{"formula": "bare β-Ga2O3(010)", "case": "reaction Ga(dmae)* + Hdmae(g) → Ga(dmae)2* + H* (on O) (dmae = 2-dimethylaminoethoxide) at a top Ga atom (originally bonded to 3 O), 1.37 nm² cell", "xc": "HSE06-D3(BJ)//r2SCAN+rVV10", "remark": "not checked against measurements; the surface is metastable, as it has a lower form", "ligand-uptake reaction energy [eV]": -2.96}
{"formula": "reaction AlH(Me-amd)* → Al(Me-amd)* + H* on Al/Ru-terminated RuAl(110)", "case": "Me-amd: N,N'-dimethylacetamidinate", "xc": "rev-vdW-DF2", "remark": "this method missed its lab check; the top lies below the separated reactants or products", "barrier height from the adsorbed reactant to the transition state [eV]": 0.09}
{"formula": "amorphous In-Ga-Zn oxide (In:Ga:Zn = 4:1:1)", "case": "In atom (bonded to 5 O; 2.83 Å from the defect) at interstitial H (charge -1; as a hydroxyl; nearest metals In at 2.6 Å, In at 2.7 Å, In at 2.8 Å, Zn at 3.2 Å and In at 3.2 Å)", "xc": "LAK on r2SCAN geometries", "remark": "such values missed their lab check, which had only other elements; a learned potential made the glass; it may ionize in a larger cell; metals trap two of the electrons, and in HSE06 such forms are almost never as stable as charge +1", "indium-115 quadrupolar coupling C_Q [MHz]": 99}
{"formula": "gallium zinc oxide (amorphous, 1 Ga per 1 Zn)", "case": "O atom (neighbours Ga at 1.87 Å (which has 5 O), Zn at 1.94 Å (4 O), Ga at 2.07 Å (5 O), Zn at 2.21 Å (5 O)), defect-free, quenched sample 8, 1 eV broadening, energy scale calibrated to ZnO's measured peak", "xc": "r2SCAN with a full core hole", "remark": "not checked against measurements; a learned potential made the glass", "X-ray absorption cross-section σ at O K-edge peak 1 of 3 [Mb]": 1.17, "maximum cross-section σ_max of O K-edge absorption peak 2 of 3 [Mb]": 0.70, "O K-edge XANES peak cross-section (peak 3 of 3) [Mb]": 0.74}
{"formula": "indium zinc oxide (amorphous, 1 In per 2 Zn)", "case": "O atom (bonded to 1 In and 3 Zn; 3.25 Å from the defect) at an O vacancy (charge 0; the missing O was bonded to 2 In and 2 Zn; nearest metals In at 1.5 Å, Zn at 1.9 Å, Zn at 2.4 Å, In at 2.5 Å and Zn at 2.9 Å)", "xc": "r2SCAN", "remark": "such values missed their lab check; a learned potential made the glass; includes a lasting rearrangement of the glass", "C_Q (e²qQ/h) of ¹⁷O [MHz]": 3.05, "EFG asymmetry parameter η": 0.17}
{"formula": "am-Ta2O5 with a surface OH concentration of 4.7 per nm²", "case": "C atom (bonded to 3 H and C) of intact adsorbed EtOH, coverage 0.79 per nm²", "xc": "PBEsol ΔSCF on r2SCAN+rVV10 geometries", "remark": "not checked against measurements; one small patch, and a learned potential made the glass; the surface is metastable, as it has a lower form", "C 1s CLS vs. C bonded to 3 H and C in gas-phase ethanol [eV]": -0.87}
{"formula": "the reaction CoCp(CO)2* → Co(CO)2* + (Cp)* on Si-terminated CoSi2(111) precovered with 6.1 Co per nm²", "case": "1.49 nm² cell", "xc": "harmonic transition-state theory on rev-vdW-DF2", "remark": "this method missed its lab check on clean surfaces' barriers; may be too fast, as any rise to the separated fragments isn't counted; DFT didn't follow the whole path", "log10 γ at 300 °C, γ = reaction probability per gas-surface collision": 0.0}
{"formula": "SiO2(101) (α-cristobalite, 4.9 single silanols/nm²)", "case": "band of the bend of OH bonded to Si (mixed with the rock of CH3 bonded to Si; Si-O stretch of OH bonded to Si; 2 modes per cell) at the reacting site after the step O-H* + SiMe3(NMe2) → O-SiMe3* + HNMe2, 1.6 nm² cell", "xc": "PBEsol", "remark": "not checked against measurements; the product may have lower forms; rough, from few k-points", "IR intensity per cell summed over both in-plane directions [km/mol]": 100}
{"formula": "bare NiSi(010), in the setting Pnma, whose b is the shortest axis", "case": "Cl atom (bonded to Ga, and to Si of the surface) of intact adsorbed GaCl3, coverage 0.89 per nm²", "xc": "r2SCAN+rVV10", "remark": "the thin slab distorts; the surface is metastable, as it has a lower form; partly dissociated, with a bond stretched by over 18%; at best metastable, as a reacted form is lower", "r(Cl-Ga) [Å]": 2.49, "adsorbate–surface Cl–Si bond length [Å]": 2.21, "perpendicular height above the outermost heavy atom of the adsorbate-free substrate [Å]": 2.0}
{"formula": "a-InGaZnO (In:Ga:Zn = 3:2:1)", "case": "O atom (bonded to 2 In and 1 Zn; to 2 In and 2 Zn without the defect; 2.52 Å from the defect) at interstitial H (charge -1; as H on metal; nearest metals Zn at 1.8 Å, In at 1.8 Å, In at 2.7 Å, Zn at 3.3 Å and Zn at 3.3 Å)", "xc": "r2SCAN", "remark": "not checked against measurements; a learned potential made the glass; usually not the lowest form at this charge; without the cell's charged background, about 0.2 eV higher per unit of positive charge; with the core hole its sign may differ", "initial-state O 1s core-level binding energy shift relative to the O average in the defect-free film [eV]": -0.55, "initial-state chemical shift of the O 1s XPS binding energy from the same atom's defect-free value [eV]": -0.32}
{"formula": "one O atom on free-standing graphene with a single C vacancy whose 3 rim atoms are replaced by N", "xc": "rev-vdW-DF2 on r2SCAN+rVV10 geometries", "remark": "r2SCAN+rVV10 missed the one such barrier measured; bonds of the sheet break open; partly strain, at r2SCAN+rVV10's lattice constant", "sheet-crossing barrier E_b referenced to the landing site [eV]": 2.43, "saddle-point energy for passage through the sheet relative to the isolated atom [eV]": -0.86, "energy of the penetration transition state referenced to ½ O2 [eV]": 2.20, "transition-state energy for passing through, relative to an adatom on the pristine sheet [eV]": 1.32}
{"formula": "normal spinel magnesium aluminate", "case": "Pd_Mg, in the growth that favours it most, with chemical potentials relative to the elements of -0.09 eV for Pd and -5.14 eV for Mg", "xc": "r2SCAN with HSE06 band edges", "remark": "an unsure finite-size correction; not checked against measurements", "defect formation energy of the +3 charge state for E_F at the valence band edge [eV]": -1.02}
{"formula": "SiH3Cl adsorbed on Br-precovered (7.9 nm⁻²) Si-terminated TaSi2(10-12)", "case": "1.53 nm² cell", "xc": "rev-vdW-DF2", "remark": "the surface itself rearranges; an adsorbed state may be short-lived; the layer has a lower arrangement that the search missed; may include a further rebuilding of the surface", "Bader net charge Q_ads [e]": 0.00, "change in work function due to adsorption [eV]": -0.17, "highest-frequency harmonic mode of the adsorbate [cm-1]": 2201}
{"formula": "GaN(0001) with 3 F per 4 outermost Ga atoms", "case": "ligand transfer F* + TiCl4 → Cl* + TiFCl3, which hands Cl to a top Ga atom (originally bonded to 3 N and 3 F), 1.40 nm² cell", "xc": "r2SCAN+rVV10", "remark": "this method missed its lab check on barriers; a higher saddle may lie on the way; a lower path may exist; a more strongly bound state lies off this path; other bonds change too; the polar slab has an unscreened field; the saddle may be that of another motion", "overall barrier height with desorption, max(E_j − E_i) for state j after state i [eV]": 2.03}
{"formula": "reaction HfCp(NH)Cl3* + H* → HfCp(NH)Cl2* + HCl* on Hf/N-terminated HfN(100)", "xc": "harmonic transition-state theory on rev-vdW-DF2", "remark": "this method missed its lab check on barriers; only an estimate, as no saddle converged; a reactant or product has no intact minimum", "log10 of the forward rate constant in s⁻¹ at 200 °C, per site at unit coverages": -22.2, "log10 of the forward rate constant in s⁻¹ at 300 °C, per site at unit coverages": -15.9, "log10 of the forward rate constant in s⁻¹ at 400 °C, per site at unit coverages": -11.5}
{"formula": "Ta(OH)3F2 + H2O → Ta(OH)4F + HF (gas-phase protonolysis)", "xc": "collision-limit rate theory on CCSD(T)//ωB97X-D3(BJ)", "remark": "the same calculation in ωB97M-V missed its lab check on rates; no saddle was found, and the real rate may be far lower", "log10 of an upper limit on the rate constant (cm³ molecule⁻¹ s⁻¹) at 100 °C in the high-pressure limit": -14.9, "log10 of an upper limit on the rate constant (cm³ molecule⁻¹ s⁻¹) at 200 °C in the high-pressure limit": -13.8, "log10 of an upper limit on the rate constant (cm³ molecule⁻¹ s⁻¹) at 300 °C in the high-pressure limit": -13.1, "log10 of an upper limit on the rate constant (cm³ molecule⁻¹ s⁻¹) at 400 °C in the high-pressure limit": -12.6}